Task: estimate the rMS-RPBEl result for ordered Sc2Cd0.5Zn0.5Cu in R-3m (remark: doubtful: it includes the strain energy of another functional's geometry).
Answer: formation energy -0.30 eV/atom

Task: estimate the HSE06 hybrid DFT result for Sr3TeS6 in C2/m.
Answer: formation energy -1.12 eV/atom

Task: estimate the r2SCAN meta-GGA result for Au4Li3 in Immm.
Answer: formation energy -0.48 eV/atom

Q: What does DFT-LDA give for CSiTi3 in Cmcm?
A: The formation energy is -0.88 eV/atom.

Q: What does DFT (PBEsol) give for Cu2GeSe4Sr in I-42m?
A: The formation energy is -0.63 eV/atom.

Task: estimate the vdW-DF-C09 result for BaGaLi2 in R-3m.
Answer: formation energy -0.22 eV/atom

Q: What does PET-OMat-S (machine-learned potential) give for C3Pb5Si4 in Pm?
A: The formation energy is 0.68 eV/atom.

Q: What does BEEF-vdW give for Sc2PdGa2 in P4/mbm?
A: The formation energy is -0.71 eV/atom.

Task: estimate the TPSS result for AgCr4HgSe8 in F-43m (remark: doubtful: it includes the strain energy of another functional's geometry).
Answer: formation energy -0.45 eV/atom

Task: estimate the DFT (PBEsol) result for AgCa4N2Ti in Amm2.
Answer: formation energy -0.39 eV/atom

Task: estimate the PET-OMAD-S (machine-learned potential) result for ordered In0.5Ga0.5Sb0.5As0.5 in Pmm2.
Answer: formation energy -0.14 eV/atom

Task: estimate the HSE06 hybrid DFT result for ordered Zn0.875Mg0.125Se0.875Te0.125 in P3m1.
Answer: formation energy -0.89 eV/atom

Q: What does MACE-MPA-0 (machine-learned potential) give for Mn2Co3In in P-3m1?
A: The formation energy is 0.03 eV/atom.

Q: What does DFT-LDA give for Co9InSn2 in P-3m1 (remark: doubtful: it includes the strain energy of another functional's geometry)?
A: The formation energy is 0.12 eV/atom.

Q: What does DFT (PBEsol) give for ordered Mg0.5Zn0.5PbTe2 in I-4?
A: The formation energy is -0.32 eV/atom.

Q: What does PET-OMat-S (machine-learned potential) give for Au2CuIn2 in C2/m (remark: doubtful: it relaxed to a cell whose proportions differ from the given one's by over 8%)?
A: The formation energy is 0.00 eV/atom.